Calculated properties

compound, symmetry, system, theory, VBM depth below vacuum [eV]
BTe, P63/mmc, (0001) surface, r2SCAN+rVV10, 4.84
potassium iodate (11-20), "R3c, #161", -, r²SCAN, 6.27